crystal; case; theory; remark; result
gaseous Si2H3⁻; singlet, anion of: disilenyl radical; ωB97X-D3(BJ); -; "vibrational zero-point energy 0.608 eV; min. harmonic vib. freq. 354 cm-1; highest vibrational frequency in the harmonic approximation 2130 cm-1"
gaseous AlCl3(NMe3); name: trichloro(trimethylamine)aluminium; ωB97X-D3(BJ); -; vibrational zero-point energy 3.544 eV
gaseous SiCl2(NHtBu)⁻; singlet, anion of: (tert-butylamido)dichlorosilicon; ωB97X-D3(BJ); -; vibrational zero-point energy 3.855 eV
gaseous Cu(C2H4)⁺; singlet, cation of: (ethylene)copper; ωB97X-D3(BJ); -; "vibrational zero-point energy 1.460 eV; min. harmonic vib. freq. 272 cm-1; highest vibrational frequency in the harmonic approximation 3250 cm-1"
gaseous YH⁺; doublet, cation of: yttrium monohydride; ωB97X-D3(BJ); -; "vibrational zero-point energy 0.105 eV; vibrational frequency (harmonic) 1701 cm-1"
gaseous TaOCl3⁻; doublet, anion of: trichlorooxotantalum; ωB97X-D3(BJ); -; "vibrational zero-point energy 0.161 eV; min. harmonic vib. freq. 67 cm-1; highest vibrational frequency in the harmonic approximation 982 cm-1"
gaseous TaCl5(AsH3); name: (arsine)pentachlorotantalum; ωB97X-D3(BJ); -; vibrational zero-point energy 0.875 eV
gaseous Zn(OSiMe3)2⁻; doublet, anion of: bis(trimethylsiloxo)zinc; ωB97X-D3(BJ); -; vibrational zero-point energy 6.251 eV
gaseous Te(tBu)2⁻; doublet, in loosely held pieces, anion of: bis(tert-butyl)tellurium; ωB97X-D3(BJ); -; vibrational zero-point energy 6.499 eV
gaseous GaMe3(NH3)⁻; doublet, in loosely held pieces, anion of: amminetrimethylgallium; ωB97X-D3(BJ); the ion is at best metastable; vibrational zero-point energy 3.835 eV
gaseous SnMe(OMe)3⁺; doublet, cation of: trimethoxo(methyl)tin; ωB97X-D3(BJ); -; vibrational zero-point energy 4.333 eV
gaseous CHClBr⁻; singlet, anion of: bromochloromethyl radical; ωB97X-D3(BJ); -; vibrational zero-point energy 0.397 eV